Calculated properties

HSE06 predicts that V3NbO8 in Cm, #8 has a density of states within about 0.4 eV of the Fermi level of 0.000 states/eV per atom and a largest spin moment on one atom of 1.566 μB.